{"compound": "Cd₂HgSeTe₂", "space_group": "C2", "system": "P dopant on a Te site, 1 out of 8", "method": "DFT (r2SCAN)", "energy of substitution [eV]": 1.47}
{"compound": "Y₄Rh₃Au", "space_group": "P4/mmm", "system": "neutral missing Rh atom (site 1 of 2), supercell size: 32 atoms", "method": "DFT-PBEsol", "density of states within about 0.4 eV of the Fermi energy [states/eV per atom]": 0.609}
{"compound": "CsRbPdSe₂(100)", "space_group": "Imm2", "system": "7.6-Å-thick slab", "method": "HISS", "ionization energy [eV]": 2.92}
{"compound": "V₅MnRu₆(010)", "space_group": "Cmmm", "system": "18.9-Å-thick slab", "method": "DFT-PBEsol", "remark": "not the ground state", "magnetization M [Bohr magnetons per atom]": 0.35}
{"compound": "RaAs₂O₆(101̄1)", "space_group": "P3̄1m", "system": "3.5-Å-thick slab", "method": "hybrid DFT (HSE06)", "EA [eV]": 2.35}
{"compound": "RbGaSbH", "space_group": "P3m1", "method": "hybrid DFT (HSE06)", "enthalpy of formation [eV atom⁻¹]": -0.38}
{"compound": "AcZnAsO(101)", "space_group": "P4/nmm", "system": "11.3-Å-thick slab", "method": "DFT-PBEsol", "ionization energy [eV]": 2.65}
{"compound": "InGa₃AsSb₃", "space_group": "R3m", "method": "hybrid DFT (HSE06)", "density of states within about 0.4 eV of the Fermi energy [states/eV per atom]": 0.037}
{"compound": "In₄Ga₃As₇", "space_group": "P1", "system": "neutral missing As atom (site 2 of 7), 28-atom supercell, referenced to the pure elements", "method": "hybrid DFT (HSE06)", "remark": "doubtful: it includes the strain energy of another functional's geometry", "formation energy E_f [eV]": 3.26}
{"compound": "CrPt₄", "space_group": "I4/m", "method": "DFT-PBEsol", "isotropic aggregate VS [km s⁻¹]": 2.449, "Debye temperature (elastic) [K]": 335.2}
{"compound": "Mg₃Pd₃Ga₂(001)", "space_group": "Cmcm", "system": "13.1-Å-thick slab", "method": "DFT-PBEsol", "density of states within about 0.2 eV of the Fermi energy [states/eV per atom]": 0.354}
{"compound": "Zr6Co4AgAu", "space_group": "I4/mmm", "method": "EAM (force field)", "isotropic aggregate VS [km s⁻¹]": 2.128, "Debye temperature (elastic) [K]": 273.9}